DFT results

Crystal  System  Method  Remark  ⁴⁷Ti isotropic hyperfine coupling constant [MHz]  Dipolar hyperfine constant T for ⁴⁷Ti (A∥ = a_iso + 2T) [MHz]  ⁴⁷Ti quadrupolar coupling constant [MHz]  net spin within the atom's Voronoi cell [electrons]
rutile (TiO2)  Mg-vacancy pair (Mg_{Ti}–v_{O}), charge +1, spin 1/2, about C1 symmetry, nucleus: Ti with 6 O at 1.82 to 2.24 Å, 2.24 Å from the atom with the most spin  DD-PBE0 on HSE06 geometries  this charge is never the stable one  1.82  -0.09  -21.3  -0.014